First-principles data

r2SCAN shifted to the HSE06 gap gives Cs4V2O3(SO4)4 in #2 an onset of direct absorption at 1 per μm of 3.40 eV, a calculated onset above band gap of 0.01 eV, an onset of direct absorption at 10 per μm of 3.84 eV, a direct absorption at 589 nm of 0.00 per μm and an efficiency of an ideal solar cell 0.5 μm thick by direct absorption of 0.7 %. r2SCAN shifted to the HSE06 gap predicts that Li6NBr2Cl in #87 has an onset of direct absorption at 1 per μm of 3.70 eV, a calculated onset above band gap of 0.21 eV, an onset of direct absorption at 10 per μm of 4.30 eV, a direct absorption at 589 nm of 0.00 per μm and an efficiency of an ideal solar cell 0.5 μm thick by direct absorption of 0.5 %. r2SCAN shifted to the HSE06 gap predicts that CaBiO3 in #146 has an onset of direct absorption at 1 per μm of 3.02 eV, a calculated onset above band gap of 0.20 eV, an onset of direct absorption at 10 per μm of 3.02 eV, a direct absorption at 589 nm of 0.00 per μm and an efficiency of an ideal solar cell 0.5 μm thick by direct absorption of 2.1 %. r2SCAN+rVV10 shifted to the HSE06 gap gives Na2Ca3Br8 in #12 an onset of direct absorption at 1 per μm of 5.89 eV, a calculated onset above band gap of 0.11 eV, an onset of direct absorption at 10 per μm of 6.21 eV, a direct absorption at 589 nm of 0.00 per μm and an efficiency of an ideal solar cell 0.5 μm thick by direct absorption of 0.0 %. r2SCAN+U shifted to the HSE06 gap gives RbMnF4·H2O in #15 an onset of direct absorption at 1 per μm of 3.92 eV, a calculated onset above band gap of 0.13 eV, an onset of direct absorption at 10 per μm of 6.57 eV, a direct absorption at 589 nm of 0.00 per μm and an efficiency of an ideal solar cell 0.5 μm thick by direct absorption of 0.1 %. r2SCAN shifted to the HSE06 gap gives Rb2TcH9 in P-62m an onset of direct absorption at 1 per μm of 6.17 eV, a calculated onset above band gap of 0.13 eV, an onset of direct absorption at 10 per μm of 6.25 eV, a direct absorption at 589 nm of 0.00 per μm and an efficiency of an ideal solar cell 0.5 μm thick by direct absorption of 0.0 %. r2SCAN shifted to the HSE06 gap predicts that NaPF6·H2O in #52 has an onset of direct absorption at 1 per μm of 8.91 eV, a calculated onset above band gap of 0.23 eV, an onset of direct absorption at 10 per μm of 10.77 eV, a direct absorption at 589 nm of 0.00 per μm and an efficiency of an ideal solar cell 0.5 μm thick by direct absorption of 0.0 %. r2SCAN shifted to the HSE06 gap gives K3Hg2CdF9 in #164 an onset of direct absorption at 1 per μm of 5.25 eV, a calculated onset above band gap of 2.17 eV, an onset of direct absorption at 10 per μm of 5.64 eV, a direct absorption at 589 nm of 0.00 per μm and an efficiency of an ideal solar cell 0.5 μm thick by direct absorption of 0.2 %. r2SCAN+rVV10 shifted to the HSE06 gap gives C12H16CoN2O6 in #15 an onset of direct absorption at 1 per μm of 4.62 eV, a calculated onset above band gap of 0.53 eV, an onset of direct absorption at 10 per μm of 4.68 eV, a direct absorption at 589 nm of 0.00 per μm and an efficiency of an ideal solar cell 0.5 μm thick by direct absorption of 0.0 %. r2SCAN shifted to the HSE06 gap predicts that ordered K1.5Na0.5AgH3 in #164 has an onset of direct absorption at 1 per μm of 3.19 eV, a calculated onset above band gap of 0.44 eV, an onset of direct absorption at 10 per μm of 3.90 eV, a direct absorption at 589 nm of 0.00 per μm and an efficiency of an ideal solar cell 0.5 μm thick by direct absorption of 3.4 %. r2SCAN shifted to the HSE06 gap predicts that ilmenite CdSnO3 in #148 has an onset of direct absorption at 1 per μm of 3.27 eV, a calculated onset above band gap of 0.47 eV, an onset of direct absorption at 10 per μm of 3.98 eV, a direct absorption at 589 nm of 0.00 per μm and an efficiency of an ideal solar cell 0.5 μm thick by direct absorption of 3.0 %. r2SCAN+rVV10 shifted to the HSE06 gap predicts that MgSnF4 in #5 has an onset of direct absorption at 1 per μm of 4.49 eV, a calculated onset above band gap of 0.04 eV, an onset of direct absorption at 10 per μm of 4.54 eV, a direct absorption at 589 nm of 0.00 per μm and an efficiency of an ideal solar cell 0.5 μm thick by direct absorption of 0.0 %.